First-principles data

| Crystal | Symmetry | Case | Theory | Remark | Spin density integrated over the atom's Voronoi cell [electrons] |
|---|---|---|---|---|---|
| diamond cubic silicon | Fd3̄m, #227 | silicon self-interstitial neighboring substitutional tin (Siᵢ–Sn_{Si}), charge +1, spin 1/2, about Cs symmetry, nucleus: Si with 4 Si at 2.35 to 2.36 Å, 4.5 Å from the atom with the most spin, mean of 2 alike | r2SCAN on HSE06 geometries | this charge is never the stable one | 0.026 |